* C16H24N6O8 (No. 2): r2SCAN+rVV10 calculated smallest direct gap 3.84 eV
* C16H30Si2 (No. 2): r2SCAN+rVV10 calculated smallest direct gap 4.02 eV
* thallium plutonium fluoride TlPu2F8 (No. 12): HSE06 hybrid DFT calculated smallest direct gap 0.37 eV
* strontium vanadium nitride Sr2VN3 (No. 63): HSE06 hybrid DFT calculated smallest direct gap 1.92 eV, calculated band gap with SOC 1.79 eV
* Ag2HgSiTe4 (No. 121): HSE06 hybrid DFT calculated smallest direct gap 0.68 eV, calculated band gap with SOC 0.44 eV, calculated Eg^dir (with SOC) 0.44 eV
* Cs2ReClF5 (No. 107): HSE06 hybrid DFT calculated smallest direct gap 3.92 eV
* Rb2B2P2O9 (No. 2): HSE06 hybrid DFT calculated smallest direct gap 7.72 eV, calculated band gap with SOC 7.55 eV
* Rb2UBr2Cl4 (No. 12): HSE06 hybrid DFT calculated smallest direct gap 3.24 eV